DFT results

optB88-vdW//rev-vdW-DF2 gives Al–ligand bond scission in Al(N(CH3)2)I* yielding AlI* and N(CH3)2* on the Al/Sc-terminated (111) surface of Al3Sc (remark: this method puts whole depositions too far uphill) a reaction energy for separately adsorbed reactants and products of 0.41 eV. LC-ωPBE-D3(BJ)/SMD//B3LYP-D4 gives the aqueous cleavage of the Si-O bond of SiF3-OSi(OH)3 (a cluster model of SiO2) by HF with H3O⁺ (3 further explicit waters, etchant at 1 mol/L, its parts already together, associative path) (remark: this method missed its lab check) a Gibbs free energy of the third intermediate (adduct) relative to the separated reactants at 25 °C of 22.3 kJ mol⁻¹, a G_rel of the 4th TS (Si–O bond-breaking step, 25 °C, separated reactants as reference) of 44.0 kJ mol⁻¹ and a G_rel of the product complex (25 °C, reference: infinitely separated reactants) of 28.3 kJ mol⁻¹. r²SCAN gives an O atom (bonded to 2 Ga and 1 Zn; 3.67 Å from the defect) at an O vacancy (charge 0; the missing O was bonded to 1 In, 1 Ga and 1 Zn; nearest metals Ga at 1.6 Å, Zn at 1.6 Å, In at 2.0 Å, In at 3.5 Å and Ga at 3.6 Å) in amorphous In-Ga-Zn oxide (In:Ga:Zn = 2:1:2) (remark: not checked against measurements; a learned potential made the glass; with the core hole its sign may differ) an O 1s binding energy shift in the initial-state approximation, relative to the O mean in the pristine film of 0.12 eV and a change in the atom's initial-state O 1s binding energy on introducing the defect of -0.05 eV. binary-encounter-Bethe (BEB) theory on Hartree-Fock orbitals with an ωB97M-V threshold gives gaseous Si(NC4H8) (name: (pyrrolidino)silicon) (remark: not checked against measurements) a total electron-impact ionization cross section at 50 eV of 15.2 Å², a total electron-impact ionization cross section at 70 eV of 15.7 Å², a total electron-impact ionization cross section at 100 eV of 15.0 Å², a total electron-impact ionization cross section at 200 eV of 11.6 Å², a total electron-impact ionization cross section at 500 eV of 6.71 Å² and a total electron-impact ionization cross section at 1000 eV of 4.04 Å².